Computed values

* amorphous MoO3 with 4.1 OH per nm² (a model of molybdenum's native oxide), carrying the product of Ru(cymene)(chd) → Ru(cymene)* + chd, reaction Ru(cymene)* + H2 → RuH(cymene)* + H* (with that H on an atom that held the fragment), 1.46 nm² slab cell, gas phase at 10 Pa: transition-state theory on HSE06-D3(BJ)//r2SCAN+rVV10 (remark: not checked against measurements; a lower path may exist; from a constrained structure, not a true saddle; includes a rearrangement of the surface; one patch of a glass that a learned potential made; the precursor's own reaction is doubtful; the product can fall back, so it assumes a further step that takes 1 s; with estimated vibrations) log₁₀ of the net reaction rate per surface site (s⁻¹) at 150 °C, side reactions ignored -0.3, log₁₀ of the net reaction rate per surface site (s⁻¹) at 250 °C, side reactions ignored -2.2, log₁₀ of the net reaction rate per surface site (s⁻¹) at 350 °C, side reactions ignored -3.5, log₁₀ of the net reaction rate per surface site (s⁻¹) at 450 °C, side reactions ignored -4.4
* non-crystalline HfO2 with 6.7 surface OH groups per square nanometer, reaction [C6H5N]H* + ZrCp(NMe2)3 → [C6H5N]Zr(C5H5)(NMe2)2* + HNMe2 (ZrCp(NMe2)3 = (cyclopentadienyl)tris(dimethylamido)zirconium) at a full inhibitor layer of aniline (bound by aniline + OH* → C6H6N* + H2O; 4.2 per nm²), 1.19 nm² slab cell, gas phase at 10 Pa: transition-state theory on ωB97M-V//r2SCAN+rVV10 (remark: not checked against measurements; from a constrained structure, not a true saddle; one patch of a glass that a learned potential made; the final products' energy is unknown; with estimated vibrations) log₁₀ of the net reaction rate per surface site (s⁻¹) at 150 °C, side reactions ignored -35.1, log₁₀ of the net reaction rate per surface site (s⁻¹) at 250 °C, side reactions ignored -29.4, log₁₀ of the net reaction rate per surface site (s⁻¹) at 350 °C, side reactions ignored -25.6
* non-crystalline Al2O3 with 7.2 surface OH groups per square nanometer, reaction O-H* + Hf(NMe2)4 → O-Hf(NMe2)3* + HNMe2 (Hf(NMe2)4 = tetrakis(dimethylamido)hafnium) at a full inhibitor layer of bis(dimethylamino)dimethylsilane (bound by SiMe2(NMe2)2 + H* → SiC4H12N* + C2H7N; 1.8 per nm²), 1.11 nm² slab cell, gas phase at 10 Pa: transition-state theory on ωB97M-V//r2SCAN+rVV10 (remark: not checked against measurements; from a constrained structure, not a true saddle; one patch of a glass that a learned potential made; the slab has a lower form; the top may be a constrained point on the way into the layer; with estimated vibrations) log₁₀ of the net reaction rate per surface site (s⁻¹) at 150 °C, side reactions ignored -2.6, log₁₀ of the net reaction rate per surface site (s⁻¹) at 250 °C, side reactions ignored -3.4, log₁₀ of the net reaction rate per surface site (s⁻¹) at 350 °C, side reactions ignored -4.0
* clean cobalt (0001) surface, reaction C2H5O* → C2H4O + H* at a full inhibitor layer of ethanol (bound by EtOH → C2H5O* + ½ H2; 5.4 per nm²), simulation cell cross-section 1.47 nm²: transition-state theory on r2SCAN+rVV10 (remark: this method missed its lab check on layers' densities and losses; the loss may only thin the layer) log₁₀ of the net reaction rate per surface site (s⁻¹) at 150 °C, side reactions ignored 3.2, log₁₀ of the net reaction rate per surface site (s⁻¹) at 250 °C, side reactions ignored 5.1, log₁₀ of the net reaction rate per surface site (s⁻¹) at 350 °C, side reactions ignored 6.4, log₁₀ of the net reaction rate per surface site (s⁻¹) at 450 °C, side reactions ignored 7.4
* 4H-SiC(0001), with one H on each top Si atom, reaction Si-H* + MoF6 → Si-F* + MoHF5, 0.98 nm² cell, gas at 10 Pa: transition-state theory on HSE06-D3(BJ)//r2SCAN+rVV10 (remark: r2SCAN+rVV10 missed its lab check on sticking probabilities; an electron probably moves on adsorption; on the hexagonally stacked one of this polytype's two terraces) log₁₀ of the net reaction rate per surface site (s⁻¹) at 150 °C, side reactions ignored -13.0, log₁₀ of the net reaction rate per surface site (s⁻¹) at 250 °C, side reactions ignored -10.5, log₁₀ of the net reaction rate per surface site (s⁻¹) at 350 °C, side reactions ignored -8.8, log₁₀ of the net reaction rate per surface site (s⁻¹) at 450 °C, side reactions ignored -7.6
* clean copper (111) surface, reaction [C3H2N2]H* + Ru(EtCp)2 → [C3H2N2]Ru(EtCp)* + EtCpH (Ru(EtCp)2 = bis(ethylcyclopentadienyl)ruthenium) at a full inhibitor layer of imidazole (bound by imidazole → C3H3N2* + ½ H2; 6.1 per nm²), 1.48 nm² slab cell, gas phase at 10 Pa: transition-state theory on rev-vdW-DF2//r2SCAN+rVV10 (remark: not checked against measurements; from a constrained structure, not a true saddle; the final products' energy is unknown; with estimated vibrations) log₁₀ of the net reaction rate per surface site (s⁻¹) at 150 °C, side reactions ignored -52.8, log₁₀ of the net reaction rate per surface site (s⁻¹) at 250 °C, side reactions ignored -42.9, log₁₀ of the net reaction rate per surface site (s⁻¹) at 350 °C, side reactions ignored -36.0
* clean ruthenium (0001) surface, reaction RuO4 → RuO3* + O* at a full inhibitor layer of 1-hexyne (bound by BuCCH → C6H9* + ½ H2; 6.3 per nm²), less one molecule per cell,, 1.57 nm² slab cell, gas phase at 10 Pa: transition-state theory on optB88-vdW//r2SCAN+rVV10 (remark: not checked against measurements; a structure isn't fully relaxed; from a constrained structure, not a true saddle; the adsorbed precursor is ionized, so this holds only at about one per cell; the inhibitors move aside, over an unknown barrier; the top may be a constrained point on the way into the layer; with estimated vibrations) log₁₀ of the net reaction rate per surface site (s⁻¹) at 150 °C, side reactions ignored 4.3, log₁₀ of the net reaction rate per surface site (s⁻¹) at 250 °C, side reactions ignored 4.0, log₁₀ of the net reaction rate per surface site (s⁻¹) at 350 °C, side reactions ignored 3.0
* clean TiN(100), reaction Ru(tmm)(CO)3 → Ru(tmm)(CO)2* + CO* (Ru(tmm)(CO)3 = tricarbonyl(trimethylenemethane)ruthenium) at a full inhibitor layer of butanoic acid (bound by nPrCOOH → C4H7O2* + ½ H2; 5.6 per nm²), 1.78 nm² slab cell, gas phase at 10 Pa: transition-state theory on rev-vdW-DF2//r2SCAN+rVV10 (remark: not checked against measurements; from a constrained structure, not a true saddle; its electronic state is in doubt; the final products' energy is unknown; with estimated vibrations) log₁₀ of the net reaction rate per surface site (s⁻¹) at 150 °C, side reactions ignored -58.4, log₁₀ of the net reaction rate per surface site (s⁻¹) at 250 °C, side reactions ignored -47.7, log₁₀ of the net reaction rate per surface site (s⁻¹) at 350 °C, side reactions ignored -40.4
* methylated amorphous SiO2 (a model of SiOCH), with 2.8 Si-CH3 and 1.4 OH per nm², reaction O-H* + Al(iBu)3 → O-Al(iBu)2* + isobutane (Al(iBu)3 = triisobutylaluminium) at a full inhibitor layer of (dimethylamino)trimethylsilane (bound by SiMe3(NMe2) + H* → SiC3H9* + C2H7N; 0.7 per nm²), 1.45 nm² cell, gas at 10 Pa: transition-state theory on r2SCAN+rVV10 (remark: not checked against measurements; one patch of a glass that a learned potential made; the slab may have a lower form; with estimated vibrations) log₁₀ of the net reaction rate per surface site (s⁻¹) at 150 °C, side reactions ignored -11.3, log₁₀ of the net reaction rate per surface site (s⁻¹) at 250 °C, side reactions ignored -9.9, log₁₀ of the net reaction rate per surface site (s⁻¹) at 350 °C, side reactions ignored -8.9
* clean iridium (111) surface, reaction HfCp(NMe2)3 → Hf(C5H5)(NMe2)2* + NMe2* (HfCp(NMe2)3 = (cyclopentadienyl)tris(dimethylamido)hafnium), 1.02 nm² slab cell, gas phase at 10 Pa: transition-state theory on optB88-vdW//r2SCAN+rVV10 (remark: r2SCAN+rVV10 missed its lab check on sticking probabilities; a higher saddle may lie on the way; crowded by its periodic images; no saddle was found; the adsorbed molecule has a nearly broken bond; the path is probably at a poor site; the product can fall back, so it assumes a further step that takes 1 s) log₁₀ of the net reaction rate per surface site (s⁻¹) at 150 °C, side reactions ignored -5.7, log₁₀ of the net reaction rate per surface site (s⁻¹) at 250 °C, side reactions ignored -4.9, log₁₀ of the net reaction rate per surface site (s⁻¹) at 350 °C, side reactions ignored -4.4, log₁₀ of the net reaction rate per surface site (s⁻¹) at 450 °C, side reactions ignored -4.0
* hydroxylated monoclinic ZrO2(-111) facet bearing 4.5 bridging OH groups per square nanometer, reaction O-[C5H13O2Si]* + MoCl5 → O-MoCl4* + [C5H13O2Si]Cl* at a full inhibitor layer of trimethoxy(propyl)silane (bound by Si(nPr)(OMe)3 + H* → SiC5H13O2* + CH4O; 2.3 per nm²), less one molecule per cell,, 1.33 nm² slab cell, gas phase at 10 Pa: transition-state theory on rev-vdW-DF2//r2SCAN+rVV10 (remark: not checked against measurements; an unconfirmed saddle; other bonds change too; the product can fall back, so it assumes a further step that takes 1 s; with estimated vibrations) log₁₀ of the net reaction rate per surface site (s⁻¹) at 250 °C, side reactions ignored 3.1, log₁₀ of the net reaction rate per surface site (s⁻¹) at 400 °C, side reactions ignored 1.5, log₁₀ of the net reaction rate per surface site (s⁻¹) at 550 °C, side reactions ignored -1.2
* O-precovered W(110) (θ = 0.5 ML, threefold hollows, 2×1 structure), reaction Ru(EtCp)2 → C14H17Ru* + H* (by C-H scission, on the surface's metal atoms; Ru(EtCp)2 = bis(ethylcyclopentadienyl)ruthenium) at a full inhibitor layer of butanethiol (bound by BuSH → C4H9S* + ½ H2; 5.3 per nm²), 1.70 nm² slab cell, gas phase at 10 Pa: transition-state theory on rev-vdW-DF2//r2SCAN+rVV10 (remark: not checked against measurements; from a constrained structure, not a true saddle; the final products' energy is unknown; with estimated vibrations) log₁₀ of the net reaction rate per surface site (s⁻¹) at 150 °C, side reactions ignored -76.0, log₁₀ of the net reaction rate per surface site (s⁻¹) at 250 °C, side reactions ignored -61.7, log₁₀ of the net reaction rate per surface site (s⁻¹) at 350 °C, side reactions ignored -51.9
* a-Si3N4 surface bearing 4.3 NH2 groups and 4.3 NH groups per nm², reaction N-H* + Ru(acac)2(CO)2 → N-Ru(acac)(CO)2* + Hacac (Ru(acac)2(CO)2 = bis(acetylacetonato)dicarbonylruthenium), 2.33 nm² slab cell, gas phase at 10 Pa: transition-state theory on ωB97M-V//r2SCAN+rVV10 (remark: r2SCAN+rVV10 missed its lab check on sticking probabilities; its edge-sharing tetrahedra may be unusually reactive; one patch of a glass that a learned potential made; the saddle may be that of another motion; the slab has a lower form) log₁₀ of the net reaction rate per surface site (s⁻¹) at 150 °C, side reactions ignored -11.1, log₁₀ of the net reaction rate per surface site (s⁻¹) at 250 °C, side reactions ignored -8.5, log₁₀ of the net reaction rate per surface site (s⁻¹) at 350 °C, side reactions ignored -6.7, log₁₀ of the net reaction rate per surface site (s⁻¹) at 450 °C, side reactions ignored -5.7
* amorphous Ta2O5 with 4.7 OH per nm², reaction MoCp2H2 → MoH(C5H5)2* + H* (MoCp2H2 = bis(cyclopentadienyl)dihydridomolybdenum), 1.27 nm² cell, gas at 10 Pa: transition-state theory on r2SCAN+rVV10 (remark: this method missed its lab check on sticking probabilities; one patch of a glass that a learned potential made; the product can fall back, so it assumes a further step that takes 1 s; the slab has a lower form; with estimated vibrations) log₁₀ of the net reaction rate per surface site (s⁻¹) at 150 °C, side reactions ignored -11.0, log₁₀ of the net reaction rate per surface site (s⁻¹) at 250 °C, side reactions ignored -10.7, log₁₀ of the net reaction rate per surface site (s⁻¹) at 350 °C, side reactions ignored -11.2, log₁₀ of the net reaction rate per surface site (s⁻¹) at 450 °C, side reactions ignored -11.6
* disordered RuO2 layer on Ru(0001), with 3.8 OH per nm² (a model of ruthenium's native oxide), reaction HfCp(OMe)3 → Hf(C5H5)(OMe)2* + OMe* (HfCp(OMe)3 = (cyclopentadienyl)trimethoxohafnium), 1.57 nm² cell, gas at 10 Pa: transition-state theory on r2SCAN+rVV10 (remark: this method missed its lab check on sticking probabilities; includes a change of the surface's moments; includes a rearrangement of the surface; one patch of a glass that a learned potential made; the product can fall back, so it assumes a further step that takes 1 s; the saddle may be that of another motion; with estimated vibrations) log₁₀ of the net reaction rate per surface site (s⁻¹) at 150 °C, side reactions ignored -12.7, log₁₀ of the net reaction rate per surface site (s⁻¹) at 250 °C, side reactions ignored -10.4, log₁₀ of the net reaction rate per surface site (s⁻¹) at 350 °C, side reactions ignored -8.8, log₁₀ of the net reaction rate per surface site (s⁻¹) at 450 °C, side reactions ignored -9.1
* O-precovered Mo(110) (θ = 0.5 ML, threefold hollows, 2×1 structure), reaction Ru(EtCp)2 → C14H17Ru* + H* (by C-H scission, with the H going to the surface's O; Ru(EtCp)2 = bis(ethylcyclopentadienyl)ruthenium), 1.12 nm² slab cell, gas phase at 10 Pa: transition-state theory on r2SCAN+rVV10 (remark: this method missed its lab check on sticking probabilities; crowded by its periodic images; the product can fall back, so it assumes a further step that takes 1 s; with estimated vibrations) log₁₀ of the net reaction rate per surface site (s⁻¹) at 150 °C, side reactions ignored -2.7, log₁₀ of the net reaction rate per surface site (s⁻¹) at 250 °C, side reactions ignored -4.8, log₁₀ of the net reaction rate per surface site (s⁻¹) at 350 °C, side reactions ignored -6.3, log₁₀ of the net reaction rate per surface site (s⁻¹) at 450 °C, side reactions ignored -7.4
* clean platinum (111) surface, reaction Ru(tmm)(CO)3 → Ru(tmm)(CO)2* + CO* (Ru(tmm)(CO)3 = tricarbonyl(trimethylenemethane)ruthenium) at a full inhibitor layer of butylphosphonic acid (bound by BuPO3H2 → PC4H10O3* + ½ H2; 4.8 per nm²), 1.67 nm² slab cell, gas phase at 10 Pa: transition-state theory on optB88-vdW//r2SCAN+rVV10 (remark: not checked against measurements; from a constrained structure, not a true saddle; the final products' energy is unknown; the inhibitors move aside, over an unknown barrier; with estimated vibrations) log₁₀ of the net reaction rate per surface site (s⁻¹) at 150 °C, side reactions ignored -38.1, log₁₀ of the net reaction rate per surface site (s⁻¹) at 250 °C, side reactions ignored -31.2, log₁₀ of the net reaction rate per surface site (s⁻¹) at 350 °C, side reactions ignored -26.5
* wz-CoO(0001) with 5.7 bridging OH nm⁻², as a model of the native oxide on cobalt, reaction C4H9S* + H2 → BuSH + H* at a full inhibitor layer of butanethiol (bound by BuSH + OH* → C4H9S* + H2O; 5.7 per nm²), 1.40 nm² slab cell, gas phase at 10 Pa: transition-state theory on optB88-vdW//r2SCAN+rVV10 (remark: r2SCAN+rVV10 missed its lab check on layers' densities and losses; a higher saddle may lie on the way; an unconfirmed saddle; the reference surface relaxed to a lower form; the surface rearranged as it relaxed; this method nearly closes the oxide's gap) log₁₀ of the net reaction rate per surface site (s⁻¹) at 150 °C, side reactions ignored -12.9, log₁₀ of the net reaction rate per surface site (s⁻¹) at 250 °C, side reactions ignored -8.9, log₁₀ of the net reaction rate per surface site (s⁻¹) at 350 °C, side reactions ignored -6.7, log₁₀ of the net reaction rate per surface site (s⁻¹) at 450 °C, side reactions ignored -5.3
* CoSi2(111) terminating in a Si-Co-Si sandwich layer, without adsorbates, reaction [C6H6N]* + Ru(tmm)(CO)3 → [C6H6N]Ru(tmm)(CO)2* + CO (Ru(tmm)(CO)3 = tricarbonyl(trimethylenemethane)ruthenium) at a full inhibitor layer of aniline (bound by aniline → C6H6N* + H*; 3.6 per nm²), less one molecule per cell,, 1.10 nm² slab cell, gas phase at 10 Pa: transition-state theory on optB88-vdW//r2SCAN+rVV10 (remark: not checked against measurements; a lower path may exist; from a constrained structure, not a true saddle; with estimated vibrations) log₁₀ of the net reaction rate per surface site (s⁻¹) at 150 °C, side reactions ignored -19.8, log₁₀ of the net reaction rate per surface site (s⁻¹) at 250 °C, side reactions ignored -16.6, log₁₀ of the net reaction rate per surface site (s⁻¹) at 350 °C, side reactions ignored -14.4
* Si0.5Ge0.5(100) terminated with OH on the Si atom and H on the Ge atom of every dimer, on alternate sides of the row, reaction Ge-H* + MoO2Cl2 → Ge-MoO2Cl* + HCl, 1.22 nm² slab cell, gas phase at 10 Pa: transition-state theory on HSE06-D3(BJ)//r2SCAN+rVV10 (remark: r2SCAN+rVV10 missed its lab check on sticking probabilities; a lower path may exist; a lower, reacted state exists; one random arrangement of the alloy; other bonds change too; with estimated vibrations) log₁₀ of the net reaction rate per surface site (s⁻¹) at 150 °C, side reactions ignored -1.7, log₁₀ of the net reaction rate per surface site (s⁻¹) at 250 °C, side reactions ignored -1.6, log₁₀ of the net reaction rate per surface site (s⁻¹) at 350 °C, side reactions ignored -1.4, log₁₀ of the net reaction rate per surface site (s⁻¹) at 450 °C, side reactions ignored -1.4